Calculated properties

At the rev-vdW-DF2 level, a 3-atom Au cluster on hydroxylated monoclinic HfO2(-111), with 2.3 terminal OH and 2.3 bridging OH per nm² (lowest form found, unreacted with the surface) (remark: the same calculation in r2SCAN+rVV10 missed its lab check) shows a binding energy per atom against isolated adatoms (positive if bound) of 1.03 eV, an energy to detach one atom as an isolated adatom of 0.65 eV, an energy per atom relative to the bulk metal of 1.36 eV and a binding energy per atom against free atoms (positive if bound) of 2.01 eV.